Simulation summary

formula, symmetry, case, expt., method, remark, result
Ga5As4Sb, Imm2, "(010) surface, 10.2 Å film", -, HSE06@PBE, -, theoretical smallest direct gap 1.178 eV
niobium diarsenide (NbAs2), C2/m, "(100) face, 8.2 Å film", -, rSCAN, doubtful: it includes the strain energy of another functional's geometry, surface energy 1.49 J/m²
C15 Laves phase BaPd2, Fd-3m, "neutral oxygen interstitial (O_i), 24-atom cell", -, LDA, -, density of states within about 0.4 eV of the Fermi level 0.358 states/eV per atom
Pt2Mo-type VNi2, Immm, "(001) surface, 15.0 Å film", -, PBEsol, -, work function 5.00 eV
Cd2SnO4, Pbam, "neutral Cd vacancy, 28-atom cell, from the pure elements", -, PBE, -, formation energy 4.30 eV
AlGa3N2P2, P3m1, -, -, PBE, doubtful: it includes the strain energy of another functional's geometry, formation energy -0.27 eV per atom
wurtzite mercuric selenide, -, "(11-20) face, 4.3 Å film", bulk HgSe (F-43m): band gap 0.0 eV (zero-gap material), HSE06, -, theoretical band gap 2.20 eV
c-boron monophosphide, -, "(110) face, 11.3 Å film", -, MACE-MPA-0 (machine-learned potential), -, surface energy 1.70 J/m²
ordered Cd0.75Zn0.25Se, P3m1, "silver substituting for cadmium (Ag_Cd) (site 1 of 3), 1 in 12", -, PBEsol, -, substitution energy 1.60 eV
TaSiC2, P3m1, "In substituting for Ta (site 2 of 4), 8.33% In", -, r2SCAN, -, density of states within about 0.4 eV of the Fermi level 0.213 states/eV per atom
InGaNAs, -, "(11-20) film, about 8 Å thick (on the ordered crystal's own axes), with P for the outermost As", -, PBE, -, electron affinity 4.64 eV
W3Ge2Si4, C2/m, "(100) face, 17.9 Å film", -, PET-OMAD-S (machine-learned potential), -, surface energy 2.65 J/m²
La2YScO6, Cm, -, -, PBEsol, doubtful: it includes the strain energy of another functional's geometry, formation energy -3.47 eV per atom
ScGaAl2N4, Pm, "neutral nitrogen self-interstitial (N_i), 32-atom cell, from the pure elements", -, r2SCAN+D3(BJ)-ATM, doubtful: it includes the strain energy of another functional's geometry, formation energy 2.97 eV
Ba2LaCu2TaO8, P4/mmm, "neutral Ba vacancy, 28-atom cell", -, PBE, -, mean outward shift of the defect site's first shell of neighbours 0.048 Å; largest shift of a host atom 0.220 Å
ordered W0.5Mo0.5N, P-6m2, under +1% of biaxial strain in the (0001) plane, -, PW91, -, density of states within about 0.4 eV of the Fermi level 0.580 states/eV per atom